DFT results

When gaseous GeMe2F2 (name: difluorodimethylgermane) is calculated with ωB97M-V//ωB97X-D3(BJ) (remark: not checked against measurements; the ion is at best metastable; a dipole-bound anion wouldn't show in this basis), the adiabatic EA is -0.21 eV.

We ran r2SCAN-D4//ωB97X-D3(BJ) on gaseous TaCl4 (name: tantalum tetrachloride) (remark: not checked against measurements; a ground state's spin is unsure) and found that its adiabatic EA is 1.70 eV and its negative-ion vertical detachment energy is 2.21 eV.

When gaseous C5H4 (SMILES [C]1C=CC=C1) is calculated with ωB97M-V//ωB97X-D3(BJ) (remark: not checked against measurements), the adiabatic EA is 1.71 eV.

When gaseous GaMe2(NHtBu) (name: (tert-butylamido)dimethylgallium) is calculated with B2GP-PLYP-D3(BJ)//ωB97X-D3(BJ) (remark: not checked against measurements; the ion is at best metastable), the adiabatic EA is -0.26 eV and the negative-ion vertical detachment energy is 0.57 eV.

We ran B2GP-PLYP-D3(BJ)//ωB97X-D3(BJ) on gaseous Cr(CO)5 (name: pentacarbonylchromium) (remark: not checked against measurements; spin-contaminated) and found that its adiabatic EA is 1.79 eV and its negative-ion vertical detachment energy is 2.04 eV.

We ran ωB97M-V//ωB97X-D3(BJ) on gaseous SiCl(NMe3) (name: chloro(trimethylamine)silicon) (remark: not checked against measurements) and found that its AEA (anion consists of loosely bound fragments) is 0.17 eV.

When gaseous SiFClBrI (name: bromochlorofluoroiodosilane) is calculated with B2GP-PLYP-D3(BJ)//ωB97X-D3(BJ) (remark: not checked against measurements), the adiabatic EA is 1.20 eV and the negative-ion vertical detachment energy is 2.71 eV.

When gaseous Ni(MeCp)2 (name: bis(methylcyclopentadienyl)nickel) is calculated with r2SCAN-D4//ωB97X-D3(BJ) (remark: not checked against measurements), the adiabatic EA is 0.43 eV.

When gaseous OsH3 (name: osmium trihydride) is calculated with B2GP-PLYP-D3(BJ)//ωB97X-D3(BJ) (remark: not checked against measurements; a ground state's spin is unsure), the adiabatic EA is 1.12 eV and the negative-ion vertical detachment energy is 1.99 eV.

When gaseous FeI(CO)4 (name: tetracarbonyliodoiron) is calculated with PBE0-D3(BJ)//ωB97X-D3(BJ) (remark: not checked against measurements; the double hybrid and the other functionals disagree), the adiabatic EA is 2.59 eV.

When gaseous Rh(CO)(NO) (name: carbonyl(nitrosyl)rhodium) is calculated with B2GP-PLYP-D3(BJ)//ωB97X-D3(BJ) (remark: not checked against measurements; the double hybrid and the other functionals disagree), the adiabatic EA is 0.42 eV.

We ran ωB97M-V//ωB97X-D3(BJ) on gaseous C6H9O (SMILES O=C1[CH]CCCC1) (remark: not checked against measurements) and found that its adiabatic EA is 1.46 eV.

When gaseous Pd(NH2) (name: amidopalladium) is calculated with ωB97M-V//ωB97X-D3(BJ) (remark: not checked against measurements), the adiabatic EA is 1.01 eV.

When gaseous SiMe2Cl (name: chlorodimethylsilicon) is calculated with CCSD(T)//ωB97X-D3(BJ), the adiabatic EA is 1.56 eV.

When gaseous AsClBr (name: bromochloroarsenic) is calculated with r2SCAN-D4//ωB97X-D3(BJ) (remark: not checked against measurements; a ground state's spin is unsure), the adiabatic EA is 1.68 eV and the negative-ion vertical detachment energy is 1.79 eV.

When gaseous La (name: lanthanum atom) is calculated with ωB97M-V//ωB97X-D3(BJ) (remark: not checked against measurements; an atom's spin-orbit lowering may be too small), the adiabatic EA is 0.22 eV.